| formula | space group | method | result |
|---|---|---|---|
| SrPd4SnP2 | P4/mmm | r²SCAN | modulus of elasticity in shear 34.7 GPa; E 94.9 GPa; Poisson's coefficient ν 0.37; crystallographic density D_x 7.89 g/cc; inverse volume compressibility 117 GPa; universal elastic anisotropy index 1.5 |
| Tl3PaU3S8 | R-3m | r2SCAN+rVV10 | m_e* 0.55 m₀ |
| Y2ZnO4 | C2/m | r2SCAN shifted to the HSE06 gap | RI (long-wavelength limit) 1.89; ε_inf 3.58; index of refraction at 589 nm 1.92; Δn(λ → ∞) 0.038; birefringence (λ = 589 nm) 0.039; Abbe number 42 |
| Sc2ZnIn5 | Amm2 | r²SCAN | interband ε_2 at 3 eV 17; interband ε_2 at 5 eV 5.9 |
| CsNa2TlI4 | P2/m | r2SCAN+rVV10 | effective hole mass along a direction tilted 9° from the c axis 0.64 m₀; hole effective mass along the b axis 2.1 m₀; hole effective mass m_h* at 9° from the (100) normal 5.4 m₀ |
| InHfTaO6 | P-31c | r2SCAN shifted to the HSE06 gap | refractive index perpendicular to the c axis at 589 nm 2.15; index of refraction along c at a wavelength of 589 nm 2.02 |
| matlockite (lead chlorofluoride) | P4/nmm | r²SCAN | m_e* 0.45 m₀ |
| lanthanum selenate | C2/c | r2SCAN shifted to the HSE06 gap | direct optical absorption onset E_onset at 1 μm⁻¹ 6.55 eV; calculated absorption edge offset above E_g 0.37 eV; direct optical absorption onset E_onset at 10 μm⁻¹ 7.01 eV; α_direct at λ = 589 nm 0.00 per μm; ideal PCE at 0.5 μm absorber thickness (direct transitions only) 0.0 % |
| Cs2Li2TiO4 | P-1 | HSE06 | calculated E_g^dir 5.71 eV; calculated E_g^SOC 5.58 eV |
| Ag2Au5Ga | Pbam | r²SCAN | average QTAIM atomic volume of Ag 15.3 Å³; average QTAIM atomic volume of Au 19.1 Å³; average QTAIM atomic volume of Ga 12.3 Å³ |
| Y3Rh4Zn | P4/mmm | r²SCAN | interband ε_2 at 0.5 eV 68; interband ε_2 at 0.75 eV 45; interband ε_2 at 1 eV 35; interband ε_2 at 1.25 eV 24; interband ε_2 at 1.5 eV 19; interband ε_2 at 2 eV 12 |
| Sc4RhZn3 | Pmmm | r²SCAN | CIELAB lightness L* 74; CIELAB a* 3; CIELAB b* 4; C* (CIELAB color) 5 |
| Ba9In3N2 | P-3m1 | r²SCAN | volume scaling exponent of the magnetic moment 1.27; inverse volume compressibility 21.2 GPa |
| CdMn3Cl8 | R-3m | r2SCAN+U+rVV10 shifted to the HSE06 gap | direct optical absorption onset E_onset at 1 μm⁻¹ 5.56 eV; calculated absorption edge offset above E_g 1.01 eV; direct optical absorption onset E_onset at 10 μm⁻¹ 6.35 eV; α_direct at λ = 589 nm 0.00 per μm; ideal PCE at 0.5 μm absorber thickness (direct transitions only) 0.0 % |
| Cu5Ga2Al | I4/mmm | r²SCAN | magnitude of e²qQ/h at the Al site 1.03 MHz; max. NQR freq. (Al) 0.308 MHz |
| HfZr4N5 | I4/m | r²SCAN | principal EFG component V_zz at the Hf site 6.56 ×10²¹ V/m²; η of the EFG at Hf 0.00; magnitude of e²qQ/h at the Hf site 534 MHz; max. NQR freq. (Hf) 114 MHz; principal EFG component V_zz at the Zr site 1.41 ×10²¹ V/m²; η of the EFG at Zr 0.37 |
| Na2C6O4Br2·4H2O | P-1 | r2SCAN+rVV10 shifted to the HSE06 gap | calculated absorption edge offset above E_g 0.03 eV; direct optical absorption onset E_onset at 10 μm⁻¹ 3.28 eV; α_direct at λ = 589 nm 0.00 per μm; ideal PCE at 0.5 μm absorber thickness (direct transitions only) 9.3 % |
| Ti8Zn2C3N3 | P-3m1 | r²SCAN | nearest-neighbour Ti–C distance 2.05 angstrom; nearest-neighbour Ti–N distance 2.07 angstrom; nearest-neighbour Ti–Zn distance 2.81 angstrom |
| Pt2CuSi4 | R-3m | r²SCAN | width of the energy range where the principal components of Re ε differ in sign 0.00 eV; interband ε_2 averaged over 800–2500 nm 26 |
| calcium sulfite | P21/c | r²SCAN | hole effective mass along the a axis 1.9 m₀; out-of-plane hole effective mass (⊥ ab) 19 m₀; hole effective mass along the b axis 23 m₀ |
| K2Mg(SeO4)2·6H2O | P21/c | r²SCAN | nearest-neighbour H–O distance 0.98 angstrom; nearest-neighbour Se–O distance 1.64 angstrom; nearest-neighbour Mg–O distance 2.02 angstrom; nearest-neighbour K–O distance 2.74 angstrom |
| VFeCoRu | Pmmm | r²SCAN | magnitude of e²qQ/h at the Ru site 59.0 MHz; max. NQR freq. (Ru) 15.8 MHz |
| ScNiSn2 | Cmcm | r²SCAN | per-atom electron population of the occupied Sn(5p) states 3.0; tin 5p band centre (filled states only, Fermi level at zero) -3.66 eV |
| Zr2Ru5SiB2 | P4/mbm | r²SCAN | nearest-neighbour Ru–B distance 2.21 angstrom; nearest-neighbour Ru–Si distance 2.56 angstrom; nearest-neighbour Zr–B distance 2.63 angstrom |